Simulation summary

With r2SCAN, initial state alone, we obtain for Ca₃Lu₂CrFe₄C₁₀ (Amm2) (element: C) a mean initial-state C 1s core-level binding energy of 284.02 eV and a range of initial-state C 1s binding energies across sites of 0.37 eV.